Within HSE06, CuCNS (space group #186) is found to have an energy of formation of 0.09 eV per atom.

Ta8CuAuGa2 (space group P422) (1 + 1 superlattice) was studied in r2SCAN, where its energy of formation equals -0.13 eV per atom.

B2 MnNi (space group #221) was studied in r2SCAN-L (remark: doubtful: it includes the strain energy of another functional's geometry), where its energy of formation equals -0.15 eV per atom.

Within HSE06, AuCsSeS (space group #26) (2:2 superlattice) is found to have an energy of formation of -0.63 eV per atom.

NiCoMo2 (space group #139) was studied in HSE06 (remark: doubtful: it includes the strain energy of another functional's geometry), where its energy of formation equals 0.12 eV per atom.

CoOs3Sc2 (space group #166) was studied in LDA (remark: doubtful: it includes the strain energy of another functional's geometry), where its energy of formation equals -0.37 eV per atom.

Within PBEsol, NbRu2Ti (space group P4/mmm) is found to have an energy of formation of -0.45 eV per atom.

Within SevenNet-0 (machine-learned potential), Li2Lu2Pd2SiGe (space group R3m) (2 + 2 superlattice) is found to have an energy of formation of -0.71 eV per atom.

Within r2SCAN, GaAgSeS (space group #25) (1:1 superlattice) is found to have an energy of formation of -0.56 eV per atom.

Within r2SCAN+rVV10, Ir2Ru4Zr3Hf3 (space group #123) (1:1 superlattice) (remark: doubtful: it includes the strain energy of another functional's geometry) is found to have an energy of formation of -0.85 eV per atom.

Within PBEsol, Ca2ZnCdP2 (space group P2/m) (2 + 2 superlattice) is found to have an energy of formation of -0.73 eV per atom.

Within PBEsol, AgCuNb10 (space group #65) (2:2 superlattice) is found to have an energy of formation of 0.08 eV per atom.